DFT results

At the DFT-PBE level, α-MoB2 (space group P6/mmm) shows a basal-plane ρλ of 5.565 10⁻¹⁶ Ω m² and a ρ$_{0λ}$ along c of 4.745 10⁻¹⁶ Ω m².
At the DFT-PBE level, beta-Sn (space group I41/amd) (at 1 GPa) shows a basal-plane ρλ of 7.771 10⁻¹⁶ Ω m² and a ρ$_{0λ}$ along c of 9.073 10⁻¹⁶ Ω m².
According to DFT-PBE, TaNbN (space group P3m1) has a basal-plane ρλ of 10.66 10⁻¹⁶ Ω m² and a ρ$_{0λ}$ along c of 9.489 10⁻¹⁶ Ω m².
According to DFT (LDA), RuCu (space group P-6m2, no. 187) has a basal-plane ρλ of 4.126 10⁻¹⁶ Ω m² and a ρ$_{0λ}$ along c of 5.960 10⁻¹⁶ Ω m².
According to DFT-PBE, TiTaB2 (space group R-3m) (on the lattice of TiTaC2) has a basal-plane ρλ of 8.550 10⁻¹⁶ Ω m² and a ρ$_{0λ}$ along c of 8.419 10⁻¹⁶ Ω m².
According to DFT-PBE, TaW (space group P4/nmm) has a basal-plane ρλ of 6.970 10⁻¹⁶ Ω m² and a ρ$_{0λ}$ along c of 7.774 10⁻¹⁶ Ω m².
According to PBE+D3(BJ), CdI2-type TiTe$_2$ has a basal-plane ρλ of 15.94 10⁻¹⁶ Ω m².
At the DFT-PBE level, AuAg2Cd (space group P3m1) shows a basal-plane ρλ of 9.708 10⁻¹⁶ Ω m² and a ρ$_{0λ}$ along c of 10.98 10⁻¹⁶ Ω m².